Computed values

compound  space group  case  functional  remark  result
HfTi2Se  -  (110)-oriented film, about 10 Å thick (on the ordered crystal's own axes), with Mo for the outermost Ti  HSE06 hybrid DFT  -  theoretical band gap 0.0 eV
GaAl7Sb8  Cm  neutral O interstitial, 32-atom cell  HSE06 hybrid DFT  -  theoretical largest eigenvalue gap in the neighborhood of the Fermi level 1.109 eV; theoretical highest occupied to lowest unoccupied eigenvalue gap 0.000 eV
LaIrAl6  P4/mmm  Zr substituting for La, 1 in 4  PBEsol+SOC  -  substitution energy 1.6 eV
orthorhombic PbCd3Se2TeS  Fmm2  -  HSE06 hybrid DFT  -  crystal density 5.597 g/cm³; nearest-neighbor distance averaged over all atoms 2.667 Å; lattice parameter along the a axis 8.827 Å; unit cell dimension b 8.920 Å; lattice constant c 25.98 Å; average distance from Te to its 4 nearest neighbors 2.903 Å
SrMnF6  R-3m  -  AM05  -  largest on-site spin moment 2.362 Bohr magnetons
tetragonal LaRh2Si2N  I4/mmm  (100) facet, 6.0 Å film  r2SCAN meta-GGA  -  electronic DOS in a window of about ±0.2 eV centered on the Fermi energy 0.558 states/eV per atom
orthorhombic lanthanum titanium trioxide  -  Ni(Ti) center, 1 in 8  GGA-PBEsol  -  spin polarisation in the vicinity of the Fermi level 22.53 %; net spin magnetisation per cell 0.473 Bohr magnetons; largest on-site spin moment 1.131 Bohr magnetons
Pd2ZnIn2  -  (100)-oriented film, about 10 Å thick (on the ordered crystal's own axes)  HSE06 hybrid DFT  -  electronic DOS in a window of about ±0.2 eV centered on the Fermi energy 0.356 states/eV per atom
cubic Pd3In7  Im-3m  Hf(In) center (7-fold site), 1 in 28  SOGGA  doubtful: it includes the strain energy of another functional's geometry  substitution energy 0.6 eV
tetragonal ordered Ge0.25Si0.75  I-42d  (110) facet, 11.6 Å film, hydrogen-capped  GGA-PBEsol  -  electron affinity χ 3.7 eV
perovskite NaOsO3  -  -  r2SCAN meta-GGA  -  formation energy per atom -1.4 eV/atom
alpha-ditantalum carbide  P-3m1  Ga(Ta) center, 8.33% Ga  r2SCAN meta-GGA  -  electronic DOS in a window of about ±0.4 eV centered on the Fermi energy 0.321 states/eV per atom
tetragonal Sr2CuO2ClBr  I4mm  -  r2SCAN meta-GGA  -  electronic DOS in a window of about ±0.2 eV centered on the Fermi energy 0.120 states/eV per atom
monoclinic CsTaP2O8  C2/m  Si(P) center, 1 in 6  DD-RSH-CAM  -  theoretical highest occupied to lowest unoccupied eigenvalue gap 6.095 eV; net spin magnetisation per cell 1 Bohr magnetons; largest on-site spin moment 0.774 Bohr magnetons
hexagonal V3Pd4  P6/mmm  Vac(Pd)^0 center (14-fold site), 28-atom cell  BEEF-vdW  -  electronic DOS in a window of about ±0.4 eV centered on the Fermi energy 1.016 states/eV per atom
L12 titanium trialuminide  Pm-3m  Zn(Al) center, 1 in 24  HSE06 hybrid DFT  -  substitution energy -0.1 eV